Calculated properties

## bcc Mo(110) / 7 atomic planes of Ta-terminated rock-salt TaN(111) / fcc Cu(111) junction, layers given from bottom to top, coincidence supercell of 10:9:12 surface cells, strain ≤ 3.8%, close-packed directions rotated by 0° then 29° from one crystal to the next
r2SCAN results
remark: an idealized interface; a lower structure may exist
net Bader charge per area of the lower Mo: -1.9 e/nm²
net Bader charge per area of the TaN: 6.0 e/nm²
net Bader charge per area of the upper Cu: -4.1 e/nm²

## the bcc Mo(110) / 4 atomic planes of bcc Ta(110) / CsCl-type NiAl(110) junction, listed from the bottom up, matched at 6:6:4 surface cells, strained by up to 2.4%, each crystal's close-packed rows turned from the last one's by 0° then 16°
r2SCAN results
remark: an idealized interface; a layer is distorted or partly rebuilt
net Bader charge per area of the lower Mo: -2.2 e/nm²
net Bader charge per area of the Ta: 4.2 e/nm²
net Bader charge per area of the upper NiAl: -2.0 e/nm²

## the bcc Mo(110) / about 10 Å of melt-quenched Ta2N / bcc Mo(110) junction, the lowest in energy of 3 small samples, listed from the bottom up, close-packed rows parallel
r2SCAN results
remark: a learned potential made the glass; the film has reacted with the leads
net Bader charge per area of the lower Mo: 0.8 e/nm²
net Bader charge per area of the Ta2N: -2.9 e/nm²
net Bader charge per area of the upper Mo: 2.1 e/nm²

## bcc Mo(001) / Al-terminated CsCl-type RuAl(001) junction, layers bottom-up, max. strain 2.8%, close-packed directions parallel
r2SCAN results
remark: an idealized interface
net Bader charge per area of the lower Mo: -4.1 e/nm²
net Bader charge per area of the upper RuAl: 4.1 e/nm²

## bcc Mo(110) / one sheet of graphene / CsCl-type NiAl(110) junction, layers listed bottom up, coincidence at 19:26:12 surface cells, strain ≤ 2.5%, successive twists 5° then 8° between close-packed directions, zigzag direction for the 2D sheet
r2SCAN+rVV10 results
remark: an idealized interface
net Bader charge per area of the lower Mo: 4.0 e/nm²
net Bader charge per area of the graphene: -3.9 e/nm²
net Bader charge per area of the upper NiAl: -0.1 e/nm²

## body-centred cubic Mo(110) contact with a 7-atomic-layer rocksalt-structure TaN(111) interlayer, N-terminated, layers given from bottom to top, coincidence supercell of 6:5:6 surface cells, strain ≤ 0.9%, close-packed directions rotated by 19° then 19° from one crystal to the next
r2SCAN results
remark: an idealized interface
net Bader charge per area of the lower Mo: 6.1 e/nm²
net Bader charge per area of the TaN: -12.3 e/nm²
net Bader charge per area of the upper Mo: 6.3 e/nm²